Calculated properties

the reaction Al(dmap)Cl* → Al(dmap)* + Cl* on Al-terminated θ-CuAl2(001), dmap: 1-dimethylamino-2-propoxide | optB88-vdW//rev-vdW-DF2 (remark: this method puts whole depositions too far uphill) | ΔE_rxn (species adsorbed separately): 0.43 eV
bare molybdenum(110), reaction EtI → C2H5* + I* (EtI = iodoethane), A = 1.12 nm² per cell | rev-vdW-DF2//r2SCAN+rVV10 (remark: not checked against measurements) | ΔE_r for forming the adsorbed products from the non-interacting reactants: -3.37 eV